Computed values

[PBEsol on HSE06 geometries] Si-I, Ir_i, charge 0, spin 1/2, about Cs symmetry, nucleus: Si with 4 Si at 2.33 to 2.37 Å, 2.33 Å from the atom with the most spin: net unpaired spin inside the atomic Voronoi polyhedron = 0.013 electrons